First-principles data

Within DFT-PBEsol, diffusion of Ru along a Σ9 (114)[1-10] symmetrical tilt grain boundary in body-centred cubic Mo (remark: the same calculation in r2SCAN missed its lab check) is found to have a substitutional ruthenium energy relative to the most stable ruthenium state there of 0.00 eV, an energy of the Ru–vacancy pair on the Mo lattice sites above the Ru ground-state configuration there of 1.55 eV and an energy difference between the Ru interstitial or interstitialcy and the most stable state of Ru there of 0.97 eV.